monoclinic Tl3Be2Br11 (#5); r²SCAN+rVV10; mass density: 5.14 g cm⁻³; ΔE vs. competing phases: 60 meV per atom; cohesive energy E_c: 2.73 eV atom⁻¹
tetragonal LiMnO2 (#141); DFT (r2SCAN); mass density: 4.25 g cm⁻³; ΔE vs. competing phases: 10 meV per atom; cohesive energy E_c: 4.81 eV atom⁻¹ [experiment: LiMnO2 (orthorhombic, Pmmn): density = 4.2 g/cm³]